* CaLaAgSe3 in P21/m, neutral Ca vacancy, 24-atom cell, from the pure elements: r2SCAN formation energy E_f 6.0 eV
* Sc₂AlSi₂ in C2/m, no. 12, Ga-for-Si substitution (GaSi), 1 in every 12 substituted: PBEsol D(E) averaged from about 0.4 eV below to about 0.4 eV above E_F 0.500 states/eV per atom
* Ti₄Pt₄GeSi₃ in I-42m, no. 121, As-for-Si substitution (AsSi) (site 2 of 2), 1 in every 6 substituted: HSE06 computed widest gap in the density of states around E_F 1.557 eV, computed gap between the highest occupied and lowest unoccupied levels 0.000 eV
* SrCaAg2 in P4/mmm, Sc substituting for Sr, 1 in 8: SevenNet-l3i5 (machine-learned potential) ΔE_sub 0.6 eV
* B₄P₃N in Imm2, no. 44: MACE-MPA-0 (machine-learned potential) (remark: doubtful: it includes the strain energy of another functional's geometry) enthalpy of formation -0.1 eV atom⁻¹
* TaMoS₃Te in P2/m, no. 10, In-for-Mo substitution (InMo), 1 in every 4 substituted: HSE06+D3(BJ) ΔE_sub 3.7 eV
* ilmenite-type CaSnO₃, (10-11) slab, t_film = 18.2 Å: r2SCAN surface energy σ 1.5 J/m2
* Sr2CaYMg8Pt4 in Cm: r2SCAN+SOC (remark: doubtful: it includes the strain energy of another functional's geometry) energy of mixing ΔE_mix (reference states: SrCaMg₄Pt₂ and SrYMg₄Pt₂, both in space group Amm2) 0.926 meV atom⁻¹
* Fe5Pt in R-3m, (11-20) surface, 3.9 Å film: r2SCAN (remark: not the ground state) work function Φ 4.3 eV
* ordered In₀.₄Al₀.₆N in R3m, no. 160, neutral N monovacancy (VN) (site 4 of 5), 40 atoms/cell: PBEsol (remark: doubtful) cell spin magnetic moment 0.499 μB, max. atomic spin moment m_s 0.021 μB
* Al3In2NAs3Sb in Cm: r2SCAN enthalpy of formation -0.4 eV atom⁻¹
* Pd₃Cu in P6₃/mmc, no. 194, (0001) slab, t_film = 6.7 Å: PBEsol+SOC surface energy σ 1.6 J/m2